Ba2LaInO5 (#33) by r2SCAN → ρ_calc 6.30 g/cm3, cohesive energy 5.51 eV atom⁻¹
B2 LuPd by phonons alone in r2SCAN, at 300 K → r2SCAN electron mean free path at 300 K 10.9 nm
LaMgSi2 (#141) by r2SCAN → ρ_calc 4.21 g/cm3, energy relative to competing phases 39 meV/atom, cohesive energy 4.33 eV atom⁻¹, D(E_F) 0.41 per eV per atom
ordered Hf0.5Ti1.5Sn (#187) by r2SCAN → heat of formation -0.38 eV atom⁻¹
Hg3Se2Cl2 (#115) by r2SCAN+rVV10 → conduction-band density of states effective mass 0.05 m₀, smallest principal value of the conduction-band effective mass tensor 0.05 m₀, maximum directional electron effective mass 0.09 m₀, energy of the next band above the CBM at the same k-point, relative to the CBM 2.69 eV, valence-band DOS effective mass 2.74 m₀, smallest principal effective mass of holes 0.62 m₀
CaCo2Ge2 (#139) by PBEsol → mean atomic volume 15.6 Å³ per atom
RbAu3 (#191), element: Au by r2SCAN → mean Au 4f7/2 core-level shift due to screening 0.25 eV
Zn3AlPS3 (#160) by HSE06 → calculated minimum direct band gap 3.03 eV
LuScS3 (#59), temperature: 300 by Boltzmann equation in PET-MAD (on a structure that the potential relaxed and DFT didn't) → isotropic average of the lattice thermal conductivity κ_l at 300 K from MLP-based BTE calculations 6.90 W/mK, MLIP-BTE lattice thermal conductivity κ_L in the best-conducting direction at 300 K 8.90 W/mK, κ_L along the lowest-κ direction at 300 K (MLIP, BTE) 3.40 W/mK, κ_L,max/κ_L,min at 300 K (MLIP, BTE) 2.61, isotropic average of κ_l at 300 K in the absence of isotopic disorder (MLFF-based Boltzmann transport calculation) 7.00 W/mK, mean frequency-normalised phonon linewidth at 300 K from MLIP-based Boltzmann transport 1.5 %
cubic VC by PBEsol → ρ(300 K) 28.1 uOhm cm; vs observed: resistivity = 60 μΩ cm (cubic (A1))
Ra2IBrF2 (#99) by r2SCAN → heat of formation -3.24 eV atom⁻¹
LiAlS2 (#115) by r2SCAN → net spin moment 0.00 μB per atom